Within optB88-vdW//rev-vdW-DF2, the reaction Al(CH3)2* + ZrCl4* → Al(CH3)2Cl* + ZrCl3* on Al-terminated D023-ZrAl3(110) (remark: the same calculation in rev-vdW-DF2 missed its lab check) is found to have an activation barrier from the separately adsorbed reactants of 0.82 eV.

A Zn-for-Si substitution (ZnSi) in beta-carborundum (3C polytype, charge +1, spin 3/2, about Td symmetry, nucleus: Si with 4 C at 1.88 to 1.89 Å, 4.64 Å from the atom with the most spin, mean of 12 alike) was studied in PBEsol on HSE06 geometries (remark: the isotropic part lacks core polarization), where its isotropic ²⁹Si hyperfine coupling a equals 0.39 MHz and its axial ²⁹Si hyperfine coupling b (A∥ = a + 2b) equals -0.38 MHz.

an O vacancy near the o-HfO2(100)/a-Al2O3 interface (z = 3.9 Å into a-Al2O3 (z = 0 at interface 2), bonding neighbors: 3 Al) was studied in HSE06 (remark: one site in one model; a nearby site is lower; a lower state of another sort isn't counted; includes a wider rearrangement of the stack; not converged with the cell's size; a lower structure may be missing; this method missed its lab check), where its transition level above valence band of orthorhombic HfO2 (+2/0) equals 4.10 eV, its transition level below conduction band of orthorhombic HfO2 (+2/0) equals 1.93 eV, its transition level above valence band of amorphous Al2O3 (+2/0) equals 3.71 eV and its transition level below conduction band of amorphous Al2O3 (+2/0) equals 1.73 eV.

A S-for-Sb substitution (SSb) in cubic aluminium antimonide (defect charge of +1) was studied in r2SCAN, where its displacement of S from the lattice site equals 0.01 Å.

Within r2SCAN+rVV10, an isolated Ta adatom on Hf(0001) (remark: this method missed its lab check on metal adatoms; the slab's magnetism may be an artefact) is found to have an adsorption energy from the free atom (negative if bound) of -5.869 eV.

An Au-for-Ga substitution (AuGa) in monoclinic gallium sesquioxide (gallium site having 6 oxygen neighbours, mean distance 2.00 Å, excess of spin-up over spin-down worth 1 μB at charge +1 and 0 μB at charge 0) was studied in DD-r2SCAN (remark: from an extrapolated curve; such barriers missed their lab check, and real ones can be far lower), where its classical capture barrier from the configuration-coordinate curves (electron capture at charge +1) equals 0.54 eV.

H interstitial near the m-ZrO2(001)/a-SiO2 interface (0.1 Å deep in the amorphous SiO2 measured from interface #1, number of bonds: 1 to O for charge +1 e, 1 to Si and 1 to Zr for charge -1 e) was studied in HSE06 (remark: one site in one model; a metastable level; the H stays a proton, with its electrons on the stack's own atoms; a charge may be bound only by the small cell; this method missed its lab check), where its transition level above valence band of monoclinic ZrO2 (0/-1) equals 3.71 eV, its transition level below conduction band of monoclinic ZrO2 (0/-1) equals 1.50 eV, its transition level above valence band of amorphous SiO2 (0/-1) equals 4.24 eV and its transition level below conduction band of amorphous SiO2 (0/-1) equals 3.23 eV.

the reaction MoHCp(CO)3* → MoH(CO)3* + (Cp)* on Mo(110) precovered with 1.7 (Cp) per nm² (surface cell area 1.75 nm²) was studied in harmonic transition-state theory on optB88-vdW//rev-vdW-DF2 (remark: the same calculation in rev-vdW-DF2 missed its lab check on clean surfaces' barriers; an adsorbed state may be short-lived; it may split as it lands; only an estimate, as no saddle converged; may be too fast, as any rise to the separated fragments isn't counted), where its log10 of the forward rate constant in s⁻¹ (200 °C) equals -16.8, its log10 of the forward rate constant in s⁻¹ (300 °C) equals -11.7 and its log10 of the forward rate constant in s⁻¹ (400 °C) equals -8.1.

an extra Nb atom in amorphous Mo2C (relaxed from the largest voids, mean over sites) was studied in r2SCAN (remark: a learned potential made the glass), where its Bader charge of Nb (at the easiest hop's saddle) equals 1.04 e, its Bader volume of Nb (at the easiest hop's saddle) equals 14.0 Å³, its magnetic moment of Nb (at the easiest hop's saddle) equals 0 μB and its distance from Nb to its nearest atom (at the easiest hop's saddle) equals 2.20 Å.

A Mn-for-Ga substitution paired with a B-for-Ga substitution (MnGa–BGa) in wurtzite gallium mononitride [P63mc] (charge 0, spin 2, about C1 symmetry, nucleus: N with 3 Ga at 1.92 to 1.94 Å and 1 Mn at 2.00 Å, 2.0 Å from the atom with the most spin) was studied in HSE06, where its net p spin on the atom (in its PAW sphere) equals 0.008 electrons.

titanium disilicide [P6222] (C40-type structure, fully relaxed shear deformation in the (0001)[01-10] system) was studied in RPBE (remark: the same calculation in r2SCAN missed its lab check), where its ideal shear strength (first peak of the true stress) equals 13.1 GPa.

The band of the O-H stretch of hydrogen-bonded OH bonded to three Al (one mode per cell) at the reacting site after the step O-SiMe3* + AlMe3 → O-AlMe2* + SiMe4 (earlier: SiMe3(NMe2) binds at O-H and loses NMe2 as HNMe2) on hydroxylated α-Al2O3(0001), with 15.3 bridging OH per nm² (1.4 nm² cell) was studied in r2SCAN+rVV10 (remark: not checked against measurements; the product may have lower forms), where its infrared intensity (per cell, field normal to the surface) equals 7.3 km/mol.

Within transition-state theory on HSE06-D3(BJ)//r2SCAN+rVV10, the etch step *TiF + HF(g) → *TiF-F + H (on 1 O) (HF splitting its H-F bond; once the site has reacted with 1 HF) on bare r-TiO2(110) (r = rutile) (1.15 nm² surface cell) (remark: not checked against measurements; a higher saddle may lie on the way; sensitive to the slab's thickness) is found to have a log10 of the rate of crossing the barrier in s⁻¹ (from the gas at 1 Torr, per free site, 250 °C) of 1.1, a log10 of the rate of crossing the barrier in s⁻¹ (from the gas at 1 Torr, per free site, 600 °C) of 1.7, a log10 of the rate constant of crossing the barrier in s⁻¹ (from the adsorbed state, 25 °C) of -2.5, a log10 of the rate constant of crossing the barrier in s⁻¹ (from the adsorbed state, 250 °C) of 4.3 and a log10 of the rate constant of crossing the barrier in s⁻¹ (from the adsorbed state, 600 °C) of 7.9.

the gas-phase dissociative ionization e⁻ + Nb(NMe2) → Nb + NMe2⁺ (rearranged) + 2 e⁻ was studied in B2GP-PLYP-D3(BJ)//ωB97X-D3(BJ) (remark: not checked against measurements), where its thermochemical threshold energy at 0 K equals 9.32 eV.

Within r2SCAN+rVV10, the band of the Si-H stretch of SiH bonded to three Si (the lower in wavenumber of 2 such; 3 modes per cell) at the reacting site after the step Si-H* + Hf(MeCp)2Me(OMe) → Si-Hf(MeCp)2(OMe)* + CH4 on Si(100)-(2×1)-H phase with all dimers doubly occupied as H–Si–Si–H (cell area 1.2 nm²) (remark: the product may have lower forms) is found to have a harmonic wavenumber (intensity-weighted mean) of 2140 cm-1, an anharmonic wavenumber (Morse estimate) of 2061 cm-1 and a harmonic wavenumber with D in place of H of 1539 cm-1.

A W-for-Hf substitution paired with a Ga-for-Hf substitution (WHf–GaHf) in ordered Hf0.5Zr0.5O2 [Pc] (polar orthorhombic phase, Hf and Zr in alternate (001) planes, charge -1, spin 1, about C1 symmetry, nucleus: Zr with 7 O at 2.02 to 2.31 Å, 3.41 Å from the atom with the most spin) was studied in PBEsol on HSE06 geometries (remark: hardly checked against measurements for such a metal; the isotropic part lacks core polarization), where its axial ⁹¹Zr hyperfine coupling b (A∥ = a + 2b) equals 0.21 MHz.